Calculated properties

| formula | space group | theory | ratio of absorption cross-section to particle volume for a small sphere suspended in water at wavelengths of 400 to 700 nm [μm²/μm³] | ratio of absorption cross-section to particle volume for a small sphere suspended in water at wavelengths of 700 to 1350 nm [μm²/μm³] |
|---|---|---|---|---|
| Ti4N5 | I4/m, #87 | DFT (r2SCAN) | 11 | 9.1 |
| La3Ag4Al4 | Immm, #71 | DFT (r2SCAN) | 28 | 7.4 |
| Ca8Ir2Ga | C2/m, #12 | DFT (r2SCAN) | 29 | 7.4 |
| Sc2NiPtGa4 | Amm2, #38 | DFT (r2SCAN) | 15 | 5.4 |
| Ti2CoGa2 | I41/amd | DFT (r2SCAN) | 11 | 3.0 |
| La2NiRh | P2_1/m, #11 | DFT (r2SCAN) | 14 | 4.5 |
| Ta6AlGe | Pm-3, #200 | DFT (r2SCAN) | 12 | 4.9 |
| Er3Pd7P4 | C2/m | DFT (r2SCAN) | 15 | 6.8 |
| hexagonal Mn3Ga | - | DFT (r2SCAN) | 15 | 6.0 |
| Sc4Rh5In | P4/mmm | DFT (r2SCAN) | 20 | 5.9 |
| MgCuAuGa | F-43m, #216 | DFT (r2SCAN) | 10 | 6.0 |
| Sc3Rh5Si2 | P4/mbm, #127 | DFT (r2SCAN) | 16 | 5.0 |
| Y3Mg3Pt2Ag | P-62m | DFT (r2SCAN) | 23 | 6.5 |
| Mg2Rh5B4 | Fmmm, #69 | DFT (r2SCAN) | 17 | 5.1 |
| PdHg | P2_13, #198 | DFT (r2SCAN) | 25 | 5.0 |
| Sc2SeS | P63/mmc | DFT (r2SCAN) | 38 | 7.0 |